Calculated properties

Meep, on PBEsol predicts that tetragonal Ga4Ti2Tb (space group I4/mmm) (gap: HSE06, wavelength: 365, period: 100, width: 30, height: 150) has an ER of the wire-grid polarizer (WGP) at 365 nm of 31.4 dB and a 365 nm transmittance as a wire-grid polarizer of 65 %.
Meep, on r²SCAN gives YAgIn2 (space group Cmcm) an ER of the wire-grid polarizer (WGP) at 365 nm of 31.3 dB and a 365 nm transmittance as a wire-grid polarizer of 67 %.
Meep, on r²SCAN+rVV10 gives RuSb (space group Pnma) an ER of the wire-grid polarizer (WGP) at 365 nm of 29.7 dB and a 365 nm transmittance as a wire-grid polarizer of 65 %.
Meep, on r²SCAN+rVV10 gives hexagonal InCuLa (space group P-62m) an ER of the wire-grid polarizer (WGP) at 365 nm of 24.7 dB and a 365 nm transmittance as a wire-grid polarizer of 65 %.
Meep, on r²SCAN gives triclinic Al11Mn4 (space group P-1) (gap: HSE06, wavelength: 365, period: 100, width: 30, height: 150) an ER of the wire-grid polarizer (WGP) at 365 nm of 43.4 dB and a 365 nm transmittance as a wire-grid polarizer of 62 %.
Meep, on r²SCAN predicts that Pr4SiTe3 (space group I4/mmm) has an ER of the wire-grid polarizer (WGP) at 365 nm of 16.1 dB and a 365 nm transmittance as a wire-grid polarizer of 71 %.
Meep, on r²SCAN predicts that trigonal Zr2NaAsTe2 (space group P-3m1) has an ER of the wire-grid polarizer (WGP) at 365 nm of 25.2 dB and a 365 nm transmittance as a wire-grid polarizer of 67 %.
Meep, on r²SCAN+U with the gap of HSE06 predicts that Mn3Ga2O8 (space group C2/m) has an ER of the wire-grid polarizer (WGP) at 365 nm of 4.6 dB and a 365 nm transmittance as a wire-grid polarizer of 86 %.
Meep, on PBEsol gives Co13Pt3 (space group P-6m2) (gap: HSE06, wavelength: 365, period: 100, width: 30, height: 150) an ER of the wire-grid polarizer (WGP) at 365 nm of 28.2 dB and a 365 nm transmittance as a wire-grid polarizer of 72 %.
Meep, on r²SCAN predicts that orthorhombic AlZr3N (space group Cmcm) has an ER of the wire-grid polarizer (WGP) at 365 nm of 27.5 dB and a 365 nm transmittance as a wire-grid polarizer of 65 %.
Meep, on r²SCAN+rVV10 predicts that CuNiS2 (space group P3m1) has an ER of the wire-grid polarizer (WGP) at 365 nm of 9.6 dB and a 365 nm transmittance as a wire-grid polarizer of 60 %.
Meep, on r²SCAN+rVV10 gives hexagonal Pt3Pr4Te (space group P63/mmc) an ER of the wire-grid polarizer (WGP) at 365 nm of 37.5 dB and a 365 nm transmittance as a wire-grid polarizer of 63 %.